First-principles data

| Crystal | System | Theory | Remark | Result |
|---|---|---|---|---|
| H-occupied O vacancy in amorphous Sn-Zn oxide with Sn:Zn = 1:1 | Fermi level at the conduction band minimum, against ½O2 and ½H2 | DD-PBE0 | a learned potential made the glass; not checked against measurements; some of its traps are shallow in r2SCAN, and may ionise in a larger cell | root-mean-square deviation of the formation energy from its site average, charge -1 0.49 eV |
| hydrogen interstitial (H_i) in a-InGaZnO4 quenched at a rate of 3 K/ps | Fermi level at the conduction band minimum, against ½H2 | DD-PBE0 | a learned potential made the glass; not checked against measurements | root-mean-square deviation of the formation energy from its site average, charge +1 0.20 eV |
| H interstitial in an amorphous In-Y mixed oxide (In:Y = 5:1 by moles of metal) | Fermi level at the conduction band minimum, against ½H2 | DD-PBE0 | a learned potential made the glass; not checked against measurements; some of its traps are shallow in r2SCAN, and may ionise in a larger cell | root-mean-square deviation of the formation energy from its site average, charge -1 0.32 eV |
| substitutional fluorine impurity (F_O) in an amorphous oxide of Ga and Zn in the atomic ratio 1:1 | Fermi level at the conduction band minimum, against ½F2 and ½O2 | HISS | a learned potential made the glass; not checked against measurements | root-mean-square deviation of the formation energy from its site average, charge +1 0.35 eV |
| Cl on O's site in amorphous In-Zn oxide (In:Zn = 5:1) | Fermi level at the conduction band minimum, against ½Cl2 and ½O2 | DD-PBE0 | a learned potential made the glass; not checked against measurements; some sites trap no further electrons | root-mean-square deviation of the formation energy from its site average, charge +1 0.34 eV |
| substitutional fluorine impurity (F_O) in an amorphous oxide of In and Zn in the atomic ratio 1:2 | Fermi level at the conduction band minimum, against ½F2 and ½O2 | HISS | a learned potential made the glass; not checked against measurements; some sites trap no further electrons | root-mean-square deviation of the formation energy from its site average, charge +1 0.35 eV |
| Cl_O defect in a-In-Ga-Zn-O with a cation ratio of In:Ga:Zn = 3:1:1 | Fermi level at the conduction band minimum, against ½Cl2 and ½O2 | HSE06 (relaxed in HSE06) | a learned potential made the glass; not checked against measurements; some sites trap no further electrons | root-mean-square deviation of the formation energy from its site average, charge +1 0.72 eV |
| an O vacancy in amorphous In-Mg-Zn oxide (In:Mg:Zn = 3:1:2) | Fermi level at the conduction band minimum, against ½O2 | DD-PBE0 | a learned potential made the glass; not checked against measurements; some of its traps are shallow in r2SCAN, and may ionise in a larger cell | root-mean-square deviation of the formation energy from its site average, charge 0 0.44 eV |
| Cl interstitial in an amorphous Ga-Zn mixed oxide (Ga:Zn = 5:1 by moles of metal) | Fermi level at the conduction band minimum, against ½Cl2 | r²SCAN | a learned potential made the glass; not checked against measurements | root-mean-square deviation of the formation energy from its site average, charge -1 0.23 eV |
| H interstitial in an amorphous In-Ti mixed oxide (In:Ti = 5:1 by moles of metal) | Fermi level at the conduction band minimum, against ½H2 | DD-PBE0 | a learned potential made the glass; not checked against measurements; single trapped electrons weren't searched, and may be lower in hybrids; some of its traps are shallow in r2SCAN, and may ionise in a larger cell | root-mean-square deviation of the formation energy from its site average, charge -1 0.40 eV |
| H interstitial in an amorphous Ga-Sn mixed oxide (Ga:Sn = 1:1 by moles of metal) | Fermi level at the conduction band minimum, against ½H2 | HISS | a learned potential made the glass; not checked against measurements | root-mean-square deviation of the formation energy from its site average, charge +1 0.20 eV; RMS deviation of the formation energy from its site average (q = -1, q = -1 limited to hydride configurations) 0.36 eV |
| Cl_O defect in a-In-Ga-Zn-O with a cation ratio of In:Ga:Zn = 2:3:1 | Fermi level at the conduction band minimum, against ½Cl2 and ½O2 | HSE | a learned potential made the glass; not checked against measurements | root-mean-square deviation of the formation energy from its site average, charge +1 0.35 eV |